Calculated properties

r²SCAN+rVV10 run on α-cristobalite SiO2(101) with 4.9 single silanols per nm², reaction O-Fe(C5H5)* + HCOOH → O-Fe(O2CH)* + CpH (co-reactant's ligand exchange; following O-H* + FeCp2 → O-Fe(C5H5)* + CpH; the grafted Fe is bonded to one O and one OH of the surface), 1.63 nm² cell (remark: this method missed its lab check on barriers) finished: activation barrier (from the adsorbed state) = 0.41 eV, transition-state energy (relative to the separated reactants) = -0.51 eV, reverse barrier (from the adsorbed products) = 0.49 eV, overall barrier (largest rise from any state to a later one, desorption included) = 0.81 eV
RPBE//r²SCAN+rVV10 run on H:Si(100)-2×1 with both atoms of every dimer singly terminated, reaction Si-H* + AlMeCl2 → Si-AlCl2* + CH4 (ligand exchange on a hydrogen-ended surface), 1.18 nm² cell (remark: not checked against measurements) finished: activation barrier (from the adsorbed state) = 1.35 eV, transition-state energy (relative to the separated reactants) = 1.47 eV, reverse barrier (from the adsorbed products) = 1.59 eV, overall barrier (largest rise from any state to a later one, desorption included) = 1.47 eV
RPBE//r²SCAN+rVV10 run on otherwise adsorbate-free Ge(001)-2×1 at −3.0% in-plane strain, reaction SiH2* → SiH* + H* (decomposition of an adsorbed fragment; the group's H moves to a surface Ge atom that is bonded to its site) bridging neighbouring atoms of two dimers in one row (Ge and Ge), 2.41 nm² cell (remark: r2SCAN+rVV10 missed its lab check on barriers; a state with two lone dangling bonds may have a lower, spin-polarized form) finished: activation barrier = 1.16 eV, reverse barrier = 0.58 eV